r2SCAN run on Ba4Be4Si19 (space group P4_2mc) finished: net magnetic moment μ = 0.00 Bohr magnetons per atom
the learned potential PET-MAD, at its own relaxed structure and not DFT's run on Sr2Ga2Te5 (space group C2) finished: V_0 (MLIP-relaxed structure) = 33.92 Å3/atom, MLIP formation energy (MLIP-relaxed structures) = -0.990 eV atom⁻¹, formation energy with respect to competing phases, with relaxations and energies from the same ML interatomic potential = 178 meV per atom
r2SCAN+rVV10 run on Na4MgWO6 (space group Fdd2) finished: formation energy from the elements = -2.33 eV atom⁻¹
r2SCAN run on Mn4Pt2Zn2C (space group P4/mmm) finished: maximum atomic magnetic moment μ_max = 3.43 μB, magnetization = 0.00 T, spin polarization ratio at the Fermi energy (absolute value) = 0.00 %, min(E_non-FM) − E_FM = -25 meV per magnetic atom
r2SCAN run on MoGa2As4 (space group I-4) finished: formation energy from the elements = 0.10 eV atom⁻¹
r2SCAN run on Co2TiIn (space group P4/mmm), (111) surface finished: work function Φ = 4.15 eV
HSE06 run on NbNSe (space group R-3m) finished: calculated direct gap E_g^dir = 0.65 eV, calculated fundamental gap including spin–orbit effects = 0.28 eV
r2SCAN+rVV10 run on ScTi3Sb4 (space group R3) finished: calculated E_g = 0.00 eV